Calculated properties

crystal & space group & method & remark & net spin moment [μB per atom] \\
\hline
potassium periodate & P2/c, no. 13 & DFT (r2SCAN) & - & 0.00 \\
zincblende aluminum arsenide & F$\bar{4}$3m, no. 216 & r2SCAN+rVV10 & - & 0.00 \\
Rb7V2F11 & Cmmm & r2SCAN+U & - & 0.00 \\
pentaniobium trisilicide & P6$_3$/mcm, no. 193 & DFT (PBE) & - & 0.00 \\
Li2MgPd2As2 & R-3m & DFT (r2SCAN) & - & 0.00 \\
TaHfLuB$_6$ & P$\bar{6}$m2, no. 187 & DFT (r2SCAN) & - & 0.00 \\
CuAgF$_8$ & Imm2, no. 44 & DFT (PBE) & - & 0.00 \\
Ti$_2$InCl$_6$ & C2/m, no. 12 & r2SCAN+U+rVV10 & the magnetic order is undecided & 0.00 \\
Ti$_2$CsPo$_2$O & P4/mmm, no. 123 & DFT (r2SCAN) & - & 0.00 \\
CoLaTeO$_6$ & P$\bar{3}$1c, no. 163 & DFT (PBE) & - & 0.00 \\
InNi$_5$BaP$_2$ & P4/mmm, no. 123 & DFT (r2SCAN) & - & 0.00 \\
ThCaF$_6$ & Fm$\bar{3}$m, no. 225 & hybrid DFT (HSE06) & - & 0.00 \\
Pd$_2$OsCo$_2$ & P4/mmm, no. 123 & DFT (r2SCAN) & - & 0.50 \\
Au$_4$Mg$_4$Gd & I4/mmm, no. 139 & DFT (r2SCAN) & - & 0.00 \\
Na2CoTeO6 & R3, no. 146 & r2SCAN+U & - & 0.00 \\
Ti2SiO6 & P42/mnm & DFT (r2SCAN) & - & 0.00 \\